crystal; system; functional; remark; result
extra H atom at an interstitial site near the amorphous HfO₂/amorphous InGa₃Zn₂O₈ interface; 1.2 Å from interface 2 in a-InGa₃Zn₂O₈, bonded to 1 O for q = +1 and to 2 Zn for q = -1; HISS; "one site in one model; one charge is only metastable; the glass itself may hold the carrier; not converged with the cell's size; the same calculation in HSE06 missed its lab check"; +1/-1 CTL referenced to the VBM of amorphous InGa₃Zn₂O₈ 3.95 eV
complex of a Ga vacancy and 2 added H near the a-Al₂O₃/a-InGa₃Zn₂O₈ interface; 2.2 Å from interface 1 on the amorphous InGa₃Zn₂O₈ side; TASK; "one site in one model; one charge is only metastable; the same calculation in HSE06 missed its lab check"; 0/-1 CTL referenced to the VBM of amorphous InGa₃Zn₂O₈ -1.03 eV